1. high quartz (SiO2), -1.2% biaxial strain in the (10-10) plane: WC (remark: doubtful) hole mass (harmonic mean over directions) 2.801 m_e
2. ZnMnOS in P3m1: PBE+U hole mass (harmonic mean over directions) 0.382 m_e, largest spin moment on one atom 4.513 μB
3. Na2Tl2OBr2 in I4/mmm: DFT-LDA hole mass (harmonic mean over directions) 0.470 m_e
4. NbTaK2O6 in R3m, +2.25% biaxial strain in the (0001) plane: GGA-PBE (remark: doubtful) hole mass (harmonic mean over directions) 1.684 m_e